Calculated properties

| formula | symmetry | case | expt. | functional | remark | result |
|---|---|---|---|---|---|---|
| Cu₃In₂AlO₆ | - | (100) film, thickness: approx. 14 Å, indexing: ordered cell, substitution: Se for outermost O | - | DFT-PBEsol | - | mean distance to the nearest neighbour 1.942 Å; height between the outermost atoms 15.05 Å; distance from a replaced site to the nearest atom of the rest of the film 2.227 Å |
| titanium dioxide-II | - | Bi incorporated on the Ti sublattice (Bi_Ti), 1-in-8 replacement | - | DFT-r2SCAN | - | lattice constant a 4.621 Å; lattice constant b 5.603 Å; lattice constant c 4.993 Å; mean distance from the doped site to its 6 nearest neighbours 2.184 Å; change in volume per atom 4.947 % |
| CdHgZnTe₃ | P3m1 | - | - | Stillinger-Weber (force field) | - | volume 32 Å³/atom |
| TiMo₂ | Fmmm | (010) slab, 4.6 Å thick | - | DFT-r2SCAN | - | work function 4.5 eV |
| TiNiGe | Pnma | neutral Ni monovacancy (V_Ni), 24-atom supercell, referenced to the pure elements | - | MACE-MPA-0 (machine-learned potential) | - | defect formation energy 1.5 eV |
| rock salt zirconium nitride | Fm3̄m | (110) slab, 6.5 Å thick | ZrN (Fm-3m): work function = 3.9 eV | DFT-PBEsol | - | work function 2.5 eV |
| wurtzite zinc selenide | P6₃mc | (101̄0) slab, 6.9 Å thick | bulk ZnSe (wurtzite, P63mc): band gap = 2.8 eV (300 K, direct) | DFT-PBEsol | - | calculated band gap 1.8 eV |
| Th₅Bi₃ | P6₃/mcm | - | - | DFT-r2SCAN | - | energy of formation -0.5 eV/atom |
| Al₂PSb | P3m1 | (112̄0) slab, 8.2 Å thick | - | DFT-PBEsol | - | surface energy 0.5 J/m2 |
| TaSe2 | P63/mmc | sheet, 5 layers | - | PBE+D3(BJ) | - | mean distance to the nearest neighbour 2.595 Å; height between the outermost atoms 28.78 Å; mean spacing of the layers 6.352 Å |
| B2Al2AsPSb2 | R3m | - | - | DFT (LDA) | doubtful: it includes the strain energy of another functional's geometry | energy of mixing from BAlAsSb and BAlPSb in the R3m structure 2.285 meV/atom |
| Ba7Ga4As9 | Pmmn | neutral Ba vacancy (7-fold site), 40-atom cell, from the pure elements | - | PET-OMAD-S (machine-learned potential) | - | defect formation energy 4.0 eV |
| Li₂F | P3̄m1 | (112̄0) slab, 5.8 Å thick | - | SevenNet-0 (machine-learned potential) | - | surface energy 0.3 J/m2 |
| InGaTe₂ | R3̄m | Hg incorporated on the Ga sublattice (Hg_Ga), 1-in-7 replacement | - | DFT-PBE | - | density of states within about 0.4 eV of the Fermi level 0.382 states/eV per atom |
| PtSe₂ (platinum diselenide) | - | sheet | - | DFT-PBE | - | lattice constant a 3.745 Å; height between the outermost atoms 2.622 Å |
| ZrPtSb₂Br₂ | Pm | sheet, 1 monolayer | - | DFT-PBE | doubtful: the cells may differ in a second way, such as a distortion that only some of them made, so their differences needn't come from the stated change | density of states within about 0.2 eV of the Fermi level 0.563 states/eV per atom |
| Rb₂O (rubidium monoxide) | R3̄m | (101̄1) slab, 18.2 Å thick | - | DFT-PBEsol | doubtful: it includes the strain energy of another functional's geometry | surface energy 0.2 J/m2 |
| MgZnO₂ | R3̄m | (112̄0) slab, 4.5 Å thick | - | DFT (LDA) | - | mean distance to the nearest neighbour 1.992 Å; distance between the film's outermost nuclei 2.888 Å; shortest distance between two atoms 1.977 Å |
| LiBi | P4/mmm | Ge substituting for Bi, 1 in 16 | - | DFT-PBEsol | - | substitution energy 0.6 eV |
| TiN (titanium nitride) | P6₃/mmc | neutral Ti monovacancy (V_Ti), 36-atom supercell | - | DFT-PBEsol | - | mean outward shift of the defect site's first shell of neighbours 0.078 Å; largest shift of a host atom 0.081 Å |
| Cd2HgZnSe4 | P3m1 | neutral Se vacancy (next to 1 Cd and 3 Hg), 32-atom cell, from the pure elements | - | PET-MAD-S 1.6 (machine-learned potential) | - | defect formation energy 1.6 eV |
| HfZrTiGeO₈ | I4̄ | neutral interstitial Li atom (Liᵢ), 24-atom supercell | - | DFT-PBEsol | - | calculated gap between filled and empty levels 0.000 eV |
| SrAgAs | P6₃/mmc | (112̄0) slab, 6.7 Å thick | - | DFT (LDA) | - | mean distance to the nearest neighbour 2.712 Å; distance between the film's outermost nuclei 4.750 Å; shortest distance between two atoms 2.498 Å |
| SnGeS₂ | Cm | (010) slab, 7.7 Å thick | - | DFT-PBEsol | - | surface energy 0.2 J/m2 |